When La2Ir2Pt4Zn [C2/m, #12] is calculated with r²SCAN, the V/N is 18.8 A^3/atom.
When Zn4Se3Te [I-42m, #121] is calculated with r²SCAN, the V/N is 23.9 A^3/atom.
We ran SOGGA on B2 PtAl and found that its V/N is 14.2 A^3/atom.
We ran r²SCAN on VFeSb [P6_3/mmc, #194] and found that its V/N is 15.0 A^3/atom.